Computed values

- InBr3 (No. 70), temperature: 300: r2SCAN meta-GGA c-axis κ_lat at 300 K from first-principles Boltzmann transport (r²SCAN) 1.30 W/(m·K)
- MoO3 (No. 148), temperature: 300: r2SCAN meta-GGA c-axis κ_lat at 300 K from first-principles Boltzmann transport (r²SCAN) 4.26 W/(m·K)
- MgGa2GeN4 (No. 31), temperature: 300: r2SCAN meta-GGA c-axis κ_lat at 300 K from first-principles Boltzmann transport (r²SCAN) 97.59 W/(m·K)
- half-Heusler HfIrSb, temperature: 300: r2SCAN meta-GGA c-axis κ_lat at 300 K from first-principles Boltzmann transport (r²SCAN) 21.92 W/(m·K)
- MgH2 (No. 164), temperature: 300: r²SCAN+rVV10 c-axis κ_lat at 300 K from first-principles Boltzmann transport (r²SCAN) 3.84 W/(m·K)
- TiNiGe half-Heusler, temperature: 300: r2SCAN meta-GGA c-axis κ_lat at 300 K from first-principles Boltzmann transport (r²SCAN) 26.09 W/(m·K), increase in κ_L from natural abundance to isotopically pure at 300 K in r2SCAN 15.7 %
- RaNiO3 (No. 194), temperature: 300: r2SCAN meta-GGA c-axis κ_lat at 300 K from first-principles Boltzmann transport (r²SCAN) 58.19 W/(m·K)
- Al2TeO6 (P42/mnm), temperature: 300: r2SCAN meta-GGA c-axis κ_lat at 300 K from first-principles Boltzmann transport (r²SCAN) 36.06 W/(m·K)
- MgBeSe2 (No. 33), temperature: 300: r²SCAN+rVV10 c-axis κ_lat at 300 K from first-principles Boltzmann transport (r²SCAN) 14.56 W/(m·K), isotope effect P = κ_pure/κ_nat − 1 on the lattice thermal conductivity at 300 K in vdW-corrected r2SCAN 8.6 %
- NaCoGe2O6 (No. 12), temperature: 300: r2SCAN meta-GGA c-axis κ_lat at 300 K from first-principles Boltzmann transport (r²SCAN) 2.70 W/(m·K)
- Tl2GaGe2Si2BO12 (No. 82), temperature: 300: r2SCAN meta-GGA c-axis κ_lat at 300 K from first-principles Boltzmann transport (r²SCAN) 0.92 W/(m·K)
- BaSrGe (Pnma), temperature: 300: r2SCAN meta-GGA c-axis κ_lat at 300 K from first-principles Boltzmann transport (r²SCAN) 1.03 W/(m·K)